the ordered AlAs0.5Sb0.5 (010) surface in Pmc21 (14.4 Å film) was studied in DFT-PBEsol, where its ionisation energy equals 4.80 eV.

Within DFT-PBEsol, VMo3 in Fm-3m is found to have an average DOS within approximately ±0.2 eV of the Fermi level of 0.527 states/eV per atom, an average Fermi velocity of 6.333 10⁵ m/s, a Voigt–Reuss–Hill shear modulus of 113.4 GPa, a polycrystalline Young's modulus (Hill) of 297.5 GPa, a C11 of 471.2 GPa and a C12 of 159.2 GPa.

Within DFT-r2SCAN, Pd substituting for Pt (Pd_Pt) (site 3 of 4) in Fe2CoPt3 in P4/mmm (16.7% Pd) is found to have an average DOS within approximately ±0.4 eV of the Fermi level of 0.662 states/eV per atom, a spin polarization P close to the Fermi level of -56.93 %, a net magnetic moment of the simulation cell (spin only) of 18.66 μB and a highest spin moment of any atom of 3.181 μB.

A neutral Br vacancy in NbOBrI2 in C2/m (30-atom cell) was studied in DFT-PBEsol, where its calculated largest spacing between adjacent energy levels near the Fermi level equals 0.514 eV and its calculated HOMO-LUMO gap equals 0.143 eV.

The (100) surface of YZrGe in P4/nmm (8.3 Å film) was studied in vdW-DF-cx, where its average DOS within approximately ±0.2 eV of the Fermi level equals 1.042 states/eV per atom.

Within rev-vdW-DF2, a sheet of alpha-SnO in P4/nmm (1 layer) is found to have an energy of cleavage of 0.41 J/m².

Within DFT (LDA), the AgPSe (100) surface in Pnma (18.4 Å film) is found to have a vacuum work function of 4.76 eV.

the NaCeSe2 (11-20) surface in R-3m (12.7 Å film) was studied in DFT-HSE06, where its conduction band minimum below the vacuum level equals 2.52 eV.

Within r²SCAN+D4, a neutral As vacancy (next to 3 Cu) in Sr2AgCuAs2 in P-6m2 (24-atom cell) (remark: doubtful: the moment doesn't fit the electron count, so bands are partly filled on this k-mesh) is found to have a net magnetic moment of the simulation cell (spin only) of 0.534 μB and a highest spin moment of any atom of 0.026 μB.

Within MACE-MPA-0 (machine-learned potential), a neutral Sr-on-Ba antisite defect (Sr_Ba) in Ba2SrB2O6 in C2/m (33-atom cell, from the pure elements) is found to have a formation energy E_f of 0.07 eV.

Hg substituting for Au (Hg_Au) (5-fold site) in Sr2Au3Zn4Al in C222 (1 in 9) was studied in PET-MAD-S 1.6 (machine-learned potential) (remark: doubtful: the cells may differ in a second way, such as a distortion that only some of them made, so their differences needn't come from the stated change), where its substitution energy E_sub equals 0.71 eV.

Sb6S3Se2Te4 in Cm was studied in HSEsol, where its calculated min. direct gap equals 0.610 eV.

the CaTl2Br4 (100) surface in C2/m (18.3 Å film) was studied in DFT-r2SCAN, where its conduction band minimum below the vacuum level equals 2.65 eV.

Hg substituting for Al (Hg_Al) in Ir7Al in Fm-3m (1 in 4) was studied in DFT-PBEsol, where its average DOS within approximately ±0.4 eV of the Fermi level equals 0.815 states/eV per atom.

A neutral C interstitial in Mo6CoPt in P4/mmm (32-atom cell, from the pure elements) was studied in SCAN+rVV10 (remark: doubtful: it includes the strain energy of another functional's geometry), where its formation energy E_f equals -0.74 eV.

A neutral missing Zr atom (v_Zr) (8-fold site) in Zr5Sn3S in P63/mcm (36-atom cell, from the pure elements) was studied in OFR2 (remark: doubtful: it includes the strain energy of another functional's geometry), where its formation energy E_f equals 2.71 eV.

Within rev-vdW-DF2, NbCl4 (niobium tetrachloride) in C2/m is found to have an electron band mass of 2.15 m₀.

Within DFT-r2SCAN, MgZn5S4Se2 in P3m1 is found to have a calculated largest spacing between adjacent energy levels near the Fermi level of 2.209 eV and a calculated HOMO-LUMO gap of 2.209 eV.

the WIrRh (010) surface in P21/m (4.3 Å film) was studied in DFT-HSE06 (remark: doubtful: it includes the strain energy of another functional's geometry), where its surface energy equals 2.65 J/m².

Fe substituting for Ir (Fe_Ir) in MgScIrNi in F-43m (1 in 8) was studied in N12 (remark: doubtful: it includes the strain energy of another functional's geometry), where its substitution energy E_sub equals 1.92 eV.

Within HSE12, a neutral missing Ti atom (v_Ti) (next to 4 Cu and 4 Ru) in Ti3RuCu2 in P4/mmm (24-atom cell) (remark: doubtful) is found to have a net magnetic moment of the simulation cell (spin only) of 7.458 μB.

Within mTASK, YScAgCu in P4mm is found to have a calculated E_gap of 0.00 eV.

Bi substituting for Se (Bi_Se) in ordered PbSe0.5Te0.5 in Pmm2 (1 in 8) was studied in DFT-r2SCAN, where its substitution energy E_sub equals 1.99 eV.

Within rMS-RPBEl, the Ir6Al2B (111) surface in Fm-3m (13.6 Å film) (remark: doubtful: it includes the strain energy of another functional's geometry) is found to have a surface energy of 2.42 J/m².

Within DFT-PBEsol, Fe4AsP3Se4 in P1 is found to have a V/N of 14.5 A^3/atom.

the TaV2N (010) surface in C2/m (8.7 Å film) was studied in PBEsol+DMFT, where its highest long-lived on-site d-electron moment in the paramagnetic (PM) phase equals 0.271 μB, its maximum equal-time d-shell moment equals 1.866 μB and its quasiparticle mass enhancement factor m*/m_b equals 1.242.

Within DFT-r2SCAN, Co substituting for Ni in Li2NiIn in F-43m (12.5% Co) is found to have a length of lattice vector a of 6.173 Å, an avg. dopant–NN distance (8 neighbors) of 2.694 Å and a relative change in volume per atom of 0.858 %.

Within DFT-PBEsol, Al substituting for Fe (Al_Fe) (site 2 of 4) in Fe13Ge3 in Pm-3m (1 in 26) is found to have an average DOS within approximately ±0.4 eV of the Fermi level of 0.904 states/eV per atom, a spin polarization P close to the Fermi level of -4.34 %, a net magnetic moment of the simulation cell (spin only) of 46.21 μB and a highest spin moment of any atom of 2.506 μB.

The (010) surface of Sn2GeSi in Ama2 (12.1 Å film, hydrogen-capped) was studied in DFT-r2SCAN, where its nucleus-to-nucleus film thickness excluding hydrogen atoms equals 10.49 Å and its d_min (non-H atoms only) equals 2.414 Å.

A 2D slab of CrSeI in Pmmn (2 layers) was studied in r²SCAN+rVV10, where its conduction band minimum below the vacuum level equals 5.34 eV.

Zr5Te2S2 in C2/m was studied in DFT-r2SCAN, where its V/N equals 22.6 A^3/atom.

Within DFT-HSE06, Ru3As2 in P-3m1 is found to have a calculated E_gap of 0.00 eV.